[rev-vdW-DF2//r2SCAN+rVV10] Cl-passivated Ge(111), one Cl per top Ge, with 1.6 nm⁻² O added by adsorption, reaction O(g) → O(surface), surface area of 1.25 nm² per cell (remark: r2SCAN+rVV10 missed its lab check on metals; a rebuilt layer, which a real surface needn't reach): mean differential reaction energy over the range from zero to this coverage = -4.84 eV